First-principles data

Crystal & Symmetry & Method & Result \\
\hline
Pu$_2$FrCl$_6$ & C2/m, No. 12 & r²SCAN+rVV10 & electron effective mass along b 10 mₑ; electron effective mass along [100] 27 mₑ \\
OsNaCsCl$_6$ & C2, No. 5 & r²SCAN+rVV10 & electron effective mass along [100] 16 mₑ \\
SrAgCuSe2 & C2/m & r2SCAN meta-GGA & electron effective mass along b 0.13 mₑ; electron effective mass at 3° from the c axis 0.19 mₑ; electron eff. mass (3° off the (100) normal) 0.26 mₑ \\
C$_{12}$H$_{12}$O$_2$S & P1, No. 1 & r²SCAN+rVV10 & electron effective mass at 16° from the b axis 3.3 mₑ; electron eff. mass (17° off the (100) normal) 5.8 mₑ \\
MgGeP$_2$ & I$\bar{4}$2d, No. 122 & r2SCAN meta-GGA & m$_e$* in the ab plane 0.45 mₑ; electron effective mass along the c axis 0.40 mₑ \\
PdZnSr$_2$O$_5$ & Cmc2$_1$, No. 36 & r2SCAN meta-GGA & electron effective mass along [100] 0.67 mₑ; electron effective mass along the c axis 1.1 mₑ; electron effective mass along b 36 mₑ \\
GaCs$_3$As$_2$ & P2$_1$/c, No. 14 & r²SCAN+rVV10 & electron effective mass along b 0.26 mₑ; effective electron mass at 6° to the ab-plane normal 0.27 mₑ; conduction-band effective mass at 6° from the a axis 0.43 mₑ \\
K3PmHo2Se6 & C2/m & r²SCAN+rVV10 & electron effective mass along b 0.46 mₑ; electron effective mass along [100] 0.46 mₑ; electron effective mass perpendicular to the ab plane 0.72 mₑ \\
CaAl2Si2O7(OH)2·H2O & Cmcm & r2SCAN meta-GGA & electron effective mass along the c axis 0.46 mₑ; electron effective mass along b 0.47 mₑ; electron effective mass along [100] 0.47 mₑ \\
NiLuO$_3$ perovskite & P2$_1$/c, No. 14 & r²SCAN+U & electron effective mass along b 1.0 mₑ; conduction-band effective mass at 18° from the a axis 1.8 mₑ; effective electron mass at 18° to the ab-plane normal 2.1 mₑ \\
WRaO$_4$ & I4$_1$/a, No. 88 & r2SCAN meta-GGA & m$_e$* in the ab plane 1.5 mₑ; electron effective mass along the c axis 24 mₑ \\
C4H8Cl2CuN2O4 & C2/c & r²SCAN+rVV10 & electron effective mass along the c axis 32 mₑ \\